elementary step (CH3)2NNH2* + * → CH3N(CH2)NH2* + H* on Ru(0001); rev-vdW-DF2 (remark: this method missed its lab check); activation barrier relative to the adsorbed reactant: 0.55 eV; ETS relative to the gas-phase reactant: -1.26 eV
CH3C(O)2CHC(CH3)O* fragmentation step giving CH3C(CH)O* + CH3C(O)O* on an Mo(321) slab; optB88-vdW//rev-vdW-DF2 (remark: the same calculation in rev-vdW-DF2 missed its lab check); activation barrier relative to the adsorbed reactant: 0.58 eV